Within PET-MAD-S 1.6 (machine-learned potential), ordered Zr2Zn0.5Cd0.5 (#129) is found to have a lowest optical phonon at the zone centre (negative if imaginary) of 37.28 cm⁻¹.
Within SevenNet-0 (machine-learned potential), LuCuO3 (#221) is found to have a lowest optical phonon at the zone centre (negative if imaginary) of -190.4 cm⁻¹.
Within DFT (PBEsol), ordered Sn0.5Ge0.5Si2N4 (#6) is found to have a lowest optical phonon at the zone centre (negative if imaginary) of 87.18 cm⁻¹.
α-NbO2 (-0.5% biaxial strain parallel to (001)) was studied in DFT (r2SCAN), where its lowest optical phonon at the zone centre (negative if imaginary) equals 71.04 cm⁻¹.
ordered Hf0.5Zr0.5Nb3N4 (#69) was studied in SevenNet-0 (machine-learned potential), where its lowest optical phonon at the zone centre (negative if imaginary) equals -187.9 cm⁻¹.
ordered CoNiGe0.5Si0.5 (#99) was studied in DFT (r2SCAN) (remark: doubtful), where its lowest optical phonon at the zone centre (negative if imaginary) equals -364.8 cm⁻¹.
AtIBr2 (#36) was studied in PET-MAD-S 1.6+D3(BJ) (machine-learned potential) (remark: doubtful: it relaxed to a cell whose proportions differ from the given one's by over 8%), where its lowest optical phonon at the zone centre (negative if imaginary) equals 10.77 cm⁻¹.
La4Ni3PtO10 (#2) was studied in PET-OMat-S (machine-learned potential), where its lowest optical phonon at the zone centre (negative if imaginary) equals 58.84 cm⁻¹.
CoNiAl2 (P4/mmm) was studied in HSE12, where its lowest optical phonon at the zone centre (negative if imaginary) equals 178.5 cm⁻¹.
Within DFT (r2SCAN), ZrRuCoAl (#216) is found to have a lowest optical phonon at the zone centre (negative if imaginary) of 224.6 cm⁻¹.
NbMo3 (P21/m) was studied in PET-OMat-S (machine-learned potential), where its lowest optical phonon at the zone centre (negative if imaginary) equals -90.24 cm⁻¹.
YTiMoIr2 (#119) was studied in PET-OMAD-S (machine-learned potential), where its lowest optical phonon at the zone centre (negative if imaginary) equals 110.0 cm⁻¹.